* CaAl₂B₂O₇ in R32, Al-site Ge (Ge_{Al}), 1 in 8: r2SCAN+rVV10 net spin moment of the cell 1 μB, largest spin moment on one atom 0.169 μB
* HfTaNb₂Ni₄Si₈ in I4mm: DFT (LDA) (remark: doubtful: it includes the strain energy of another functional's geometry) energy of formation -0.65 eV per atom
* FePtNi₂ in I4/mmm: DFT-PBEsol longitudinal speed of sound in a polycrystal 5.300 km/s, transverse speed of sound in a polycrystal 2.734 km/s, elastic Debye temperature 398.7 K
* CoNi₄Cu₃(112̄0) in P3m1, 3.7 Å film: DFT-PBEsol mean distance to the nearest neighbour 2.345 Å, distance between the film's outermost nuclei 2.436 Å, shortest distance between two atoms 2.159 Å
* Co2AuCu3Sn6 in P312: DFT (LDA) density of states within about 0.4 eV of the Fermi level 0.550 states/eV per atom
* L12 PdCu₃ in Pm3̄m: DFT-PBEsol density of states within about 0.2 eV of the Fermi level 0.386 states/eV per atom, mean Fermi velocity 6.897 10⁵ m/s
* rhombohedral perovskite LAO, Al-site Ni (Ni_{Al}), 7.14% Ni: DFT-PBEsol net spin moment of the cell 1 μB, largest spin moment on one atom 0.755 μB
* TaSn₃S₄Se₄ in P2/m, Se-site I (I_{Se}) (next to 3 Sn), 1 in 8: GAM (remark: doubtful: it includes the strain energy of another functional's geometry) substitution energy 0.06 eV
* SnO (stannous oxide) in Pca2₁: rev-vdW-DF2 hole mass (harmonic mean over directions) 0.873 m_e
* TiMo3S5Se3 in Cm, neutral S vacancy (site 4 of 5), 24-atom cell, from the pure elements: rVV10 defect formation energy 3.26 eV
* MnFe₂Ni in R3̄m: PET-OMat-S (machine-learned potential) volume 10.9 Å³ per atom
* Ag2AlTe3 in Cc, (010) surface, 19.9 Å film: PET-OMat-S (machine-learned potential) surface energy 0.29 J/m²
* CsLuTe2 in R-3m, neutral Te interstitial, 28-atom cell: DFT-HSE06 computed widest gap near the Fermi level 2.303 eV, computed gap between filled and empty levels 2.303 eV
* La₃Y₂Au₃, (001) surface slab, about 11 Å thick (on the ordered crystal's own axes), with Sc for the outermost Y: DFT-PBEsol work function 2.99 eV
* YCo₄Sn₆ in I4̄2m: DFT-r2SCAN volume 18.8 Å³ per atom
* Y₆P₃TeSe₂ in P1̄: DFT-r2SCAN lattice constant a 4.059 Å, lattice constant b 8.270 Å, lattice constant c 9.210 Å